DFT results

[rev-vdW-DF2] cyclo[CH(SiCl₂)CHCHCHCH]/Mo₅Si₃(110) adsorption system (Si-terminated surface): shortest bond from adsorbate Si to surface Mo = 2.48 Å, shortest bond from adsorbate Cl to surface Mo = 2.68 Å, shortest bond from adsorbate C to surface Si = 1.94 Å, longest Cl-Si bond length within the adsorbate = 2.20 Å, Si-C bond length within the adsorbate = 1.93 Å, longest C-C bond length within the adsorbate = 1.57 Å